{"compound": "Tl3La2HoTe6", "space_group": "C2/m", "method": "r2SCAN+rVV10", "formation energy per atom [eV per atom]": -1.28}
{"compound": "InMgRhTi", "space_group": "P4mm", "method": "DFT-r2SCAN", "unscreened plasma energy of the conduction electrons [eV]": 2.18, "smallest principal Drude plasma energy ħω_p [eV]": 2.05, "lowest volume plasmon energy Ep [eV]": 11.71, "total solar absorptance of an opaque surface [%]": 43, "daylight transmittance of a 10 nm film [%]": 20, "spectral width of the hyperbolic regime [eV]": 0.00}
{"compound": "Hf2N6ScZr3", "space_group": "C2/m", "method": "DFT-r2SCAN", "plasma energy ħω_p [eV]": 6.40, "rms electron group velocity at EF [×10⁵ m/s]": 8.22, "product of electrical resistivity ρ and carrier mean free path λ [×10⁻¹⁶ Ω m²]": 10.4, "plasma frequency along the direction where it is lowest [eV]": 5.60, "largest principal value of ωp [eV]": 6.89, "ρλ product along the best axis [×10⁻¹⁶ Ω m²]": 9.26}
{"compound": "Ag3Br6Gd", "space_group": "C2", "method": "r2SCAN+rVV10 shifted to the HSE06 gap", "long-wavelength limit of the optical refractive index n∞": 2.01, "high-frequency dielectric constant": 4.06, "refractive index at 589 nm": 2.07, "optical anisotropy Δn in the long-wavelength limit": 0.015, "Δn at 589 nm": 0.018, "Abbe's number": 26}
{"compound": "Cu4InLa", "space_group": "F-43m", "method": "DFT-HSE06", "calculated minimum direct band gap [eV]": 0.65, "calculated band gap with SOC [eV]": 0.31}
{"compound": "CrO5P", "space_group": "Cc", "method": "r2SCAN+U", "average spin moment per Cr atom including induced moments [Bohr magnetons]": 1}
{"compound": "Ca2Al3Ge", "space_group": "Pmm2", "method": "DFT-r2SCAN", "Im ε_inter at ħω = 3 eV": 16, "Im ε_inter at ħω = 5 eV": 5.7}
{"compound": "IrSn2", "space_group": "Fm-3m", "method": "DFT-r2SCAN", "reflectance (λ = 450 nm) [%]": 39, "reflectance (λ = 550 nm) [%]": 45, "reflectance (λ = 633 nm) [%]": 49, "reflectance (λ = 650 nm) [%]": 51}
{"compound": "In2MgZr", "space_group": "Cmmm", "method": "DFT-r2SCAN", "per-atom electron population of the occupied Zr(4d) states": 3.3, "Zr 4d-band center vs. EF (occupied states) [eV]": -1.55, "per-atom electron population of the occupied In(5s) states": 1.2, "In 5s-band center vs. EF (occupied states) [eV]": -5.90, "per-atom electron population of the occupied In(5p) states": 2.5, "In 5p-band center vs. EF (occupied states) [eV]": -2.93}
{"compound": "CrRuRhGa", "space_group": "F-43m", "system": "99Ru Mössbauer spectrum", "method": "DFT-r2SCAN", "isomeric shift of ruthenium referred to Ru metal [mm/s]": -0.40, "Ru quadrupole interaction eQV_zz [mm/s]": -0.03, "EFG Vzz (Ru) [×10²¹ V/m²]": -0.42, "asymmetry parameter of the electric field gradient at Ru": 0.08}
{"compound": "CeLaO4Rb2", "space_group": "P2/m", "method": "r2SCAN+U shifted to the HSE06 gap", "long-wavelength limit of the optical refractive index n∞": 1.85, "high-frequency dielectric constant": 3.40, "refractive index at 589 nm": 1.89, "optical anisotropy Δn in the long-wavelength limit": 0.076, "Δn at 589 nm": 0.078, "energy at which direct absorption first reaches 1 per micrometre [eV]": 2.88}
{"compound": "scandium(III) sulfide (Sc2S3)", "space_group": "C2/m", "method": "DFT-r2SCAN", "shear modulus G [GPa]": 43.2, "modulus of elasticity in tension [GPa]": 105, "Poisson's ratio ν": 0.22, "mass density [g/cm^3]": 2.90, "inverse volume compressibility [GPa]": 61.3, "A^U": 0.10, "observed": "Sc2S3 (Fddd): density 2.91 g/cm³"}
{"compound": "NpCm2N4", "space_group": "Pbam", "method": "DFT-r2SCAN", "magnitude of ms(Np) with SOC [Bohr magnetons]": 1.12, "Cm-site μ_spin magnitude (incl. SO coupling) [Bohr magnetons]": 6.17, "net μ_spin (SOC) [μB per formula unit]": 14.59}
{"compound": "FePSe", "space_group": "P2_1/c", "method": "DFT-r2SCAN", "energy separation between the two highest valence bands [eV]": 0.31}
{"compound": "HfPd5", "space_group": "C2/m", "method": "DFT-r2SCAN", "volume per atom [Å3/atom]": 15.6}
{"compound": "ScHf3N", "space_group": "Pmn21", "method": "DFT-r2SCAN", "formation energy per atom [eV per atom]": -0.81}